When the sulfur-iron pair (S_N–Fe_Ga) in wurtzite GaN [No. 186] (charge 0, spin 2, about Cs symmetry, nucleus: Ga with 4 N at 1.90 to 1.97 Å, 3.27 Å from the atom with the most spin, mean of 2 alike) is calculated with HSE06 (remark: the isotropic part lacks core polarization), the isotropic ⁶⁹Ga hyperfine coupling a is 8.84 MHz and the axial ⁶⁹Ga hyperfine coupling b (A∥ = a + 2b) is 0.71 MHz.
When the indium-beryllium pair (In_Ga–Be_Ga) in monoclinic Ga2O3 (charge +1, spin 1, on the Ga site with 4 O at a mean 1.84 Å and the Ga site with 6 O at a mean 2.00 Å, about C1 symmetry, nucleus: Ga with 4 O at 1.82 to 1.93 Å, 3.2 Å from the atom with the most spin) is calculated with HSE06 (remark: the isotropic part lacks core polarization), the isotropic ⁶⁹Ga hyperfine coupling a is -31.9 MHz and the axial ⁶⁹Ga hyperfine coupling b (A∥ = a + 2b) is 0.57 MHz.